Calculated properties

Crystal & Case & Method & Distance between the central Si and the leaving O [Å] & Magnitude of the imaginary frequency ν‡ [cm-1] & Interatomic distance r(Si-O) for the developing bond [Å] & Angle θ between the incipient bond and the bond to the leaving group (LG) [°] \\
\hline
first transition state in the aqueous cleavage of the Si-O bond of Si(CH3)3-OSi(OH)3 (a cluster model of a silylated oxide or low-k film) by NH2O⁻ & 3 further explicit waters, etchant at 1 mol/L, associative path; at this point: Si-O forms & B3LYP-D4/C-PCM & 1.750 & 77 & 2.635 & 176 \\